At the HSE06-D3(BJ) on r2SCAN+rVV10 geometries level, one Se atom + pristine 1L-MoS2 (1H phase, no substrate) (translocation transition state) (remark: bonds of the sheet break open; the guest pulls one of the sheet's atoms from its place) shows a calculated HOMO–LUMO gap at the Γ point in a periodic sheet of 81 atoms of 1.21 eV.
According to r2SCAN+rVV10, one CH4 molecule on suspended monolayer hexagonal BN with a 13-atom hole of the three rings around one B whose 9 rim atoms are each passivated by one H (in its physisorption well on the way in) has a calculated HOMO–LUMO gap at the Γ point in a periodic sheet of 92 atoms of 5.04 eV.